Calculated properties

Eu2Sr2As2O (I4/mmm) | DFT-HSE06 | calculated minimum direct energy gap 0.64 eV
sodalite-type strontium sulphoaluminate (I-43m) | DFT-r2SCAN | elastic modulus c11 117 GPa | elastic modulus c12 72.8 GPa | elastic modulus c44 43.0 GPa